Calculated properties

r2SCAN+U gives Fe₁₂BO₃₆C₁₁ (P1) a largest atom-resolved magnetic moment of 3.96 Bohr magnetons, a saturation magnetization of 0.02 T and a ferromagnetic stabilization energy relative to the lowest competing magnetic order of -14 meV per magnetic atom.